Simulation summary

Al₂CdTe₄ (space group I4₁/amd, #141), silver replacing cadmium (Ag_Cd), 1 of 4 replaced; LAK (remark: doubtful: it includes the strain energy of another functional's geometry); ΔE_sub 1.23 eV
sodium orthoantimonate (space group P-43n, #218), germanium replacing antimony (Ge_Sb), 1 of 4 replaced; r2SCAN (remark: doubtful); ΔE_sub 1.02 eV
BiSb₃Se₃Te₃ (space group Cm, #8), arsenic replacing selenium (As_Se) (next to 6 Sb), 1 of 9 replaced; SevenNet-l3i5+D3(BJ) (machine-learned potential); ΔE_sub 0.70 eV
WTiSi₄ (space group F222, #22), tantalum replacing titanium (Ta_Ti), 1 of 6 replaced; PBE (remark: doubtful: it includes the strain energy of another functional's geometry); ΔE_sub 0.66 eV
titanium disulfide, vanadium replacing titanium in a sheet, 1 of 12 replaced; MACE-MPA-0 (machine-learned potential); ΔE_sub 1.40 eV
AlGa₂P₃ (space group P3m1, #156), zinc replacing gallium (Zn_Ga) (site 2 of 2), 1 of 8 replaced; PET-OMAD-S (machine-learned potential); ΔE_sub 0.85 eV
In₃Sc₄N₇ (space group C2/m, #12), carbon replacing nitrogen (C_N) (site 3 of 4), 1 of 14 replaced; SevenNet-0 (machine-learned potential); ΔE_sub 2.21 eV
VTaC2 (space group P4/mmm), B substituting for C (next to 4 Ta and 2 V), 1 in 16; PBEsol (remark: doubtful); ΔE_sub 0.35 eV
ordered In₀.₂Ga₀.₈As (space group Cm, #8), carbon replacing arsenic (C_As) (site 2 of 5), 1 of 15 replaced; PET-MAD-S 1.6 (machine-learned potential); ΔE_sub 2.23 eV
cobalt disilicide (space group R-3m, #166), gold replacing cobalt (Au_Co), doped at 1 in 8, biaxially strained by -1% in the (111) plane; PBEsol; ΔE_sub 2.26 eV
ordered Mg₀.₅Zn₀.₅Se (space group P3m1, #156), arsenic replacing selenium (As_Se) (next to 1 Mg and 3 Zn), 1 of 18 replaced; WC (remark: doubtful: it includes the strain energy of another functional's geometry); ΔE_sub 2.35 eV
ordered Ga₀.₆Al₀.₄As₀.₈Sb₀.₂ (space group Cm, #8), lead replacing gallium (Pb_Ga) (site 3 of 3), 1 of 9 replaced; r2SCAN (remark: doubtful: it includes the strain energy of another functional's geometry); ΔE_sub 1.53 eV
GeSn3O8 (space group Immm), Cl substituting for O (site 3 of 3), 1 in 16; PBEsol (remark: doubtful: it includes the strain energy of another functional's geometry); ΔE_sub 3.73 eV
2H-molybdenum ditelluride, arsenic replacing tellurium (As_Te), 1 of 16 replaced; optB88-vdW (remark: doubtful: it includes the strain energy of another functional's geometry); ΔE_sub 0.64 eV
ordered AlSe₀.₇₅S₀.₂₅ (space group P3m1, #156), lead replacing aluminum (Pb_Al) (site 2 of 4), doped at 1 in 16, biaxially strained by +3% in the (0001) plane; r2SCAN+D3(BJ) (remark: doubtful: it includes the strain energy of another functional's geometry); ΔE_sub 2.10 eV
Si₆Ge₃CSn₂ (space group P1, #1), antimony replacing germanium (Sb_Ge) (next to 1 Ge, 1 Si and 2 Sn), 1 of 12 replaced; PBEsol; ΔE_sub 0.64 eV
copper indium oxide (space group C2/m, #12), zinc replacing copper (Zn_Cu), doped at 1 in 9, biaxially strained by +0.75% in the (11-20) plane; r2SCAN; ΔE_sub -0.08 eV
InGaAlBSb4 (space group Cm), Pb substituting for Ga, 1 in 4; PBE; ΔE_sub 0.89 eV
Cu₃LaBa₂O₆ (space group P4/mmm, #123), strontium replacing barium (Sr_Ba), 1 of 4 replaced; LAK (remark: doubtful: it includes the strain energy of another functional's geometry); ΔE_sub -0.02 eV
HfPtSe4 (space group P-3m1), Br substituting for Se (next to 3 Pt), 1 in 16; LDA (remark: doubtful: it includes the strain energy of another functional's geometry); ΔE_sub 0.30 eV
In4SbAs3 (space group P-43m), Se substituting for Sb, 1 in 4; PET-OMAD-S (machine-learned potential); ΔE_sub -0.90 eV
Ga₂InSb₃ (space group P3m1, #156), tellurium replacing antimony (Te_Sb) (next to 3 Ga and 1 In), 1 of 12 replaced; PBE (remark: doubtful); ΔE_sub -0.08 eV
HfZr2CN2 (space group P-3m1), P substituting for C, 1 in 4; AM05 (remark: doubtful: it includes the strain energy of another functional's geometry); ΔE_sub 1.17 eV
Au₃AgCs₄O₄ (space group Fmm2, #42), lead replacing gold (Pb_Au) (site 1 of 2), 1 of 9 replaced; r2SCAN; ΔE_sub 0.71 eV